Computed values

| Compound | Symmetry | Method | Mean atomic volume [Å³/atom] |
|---|---|---|---|
| CeHgBr6 | #162 | r2SCAN+rVV10 | 33 |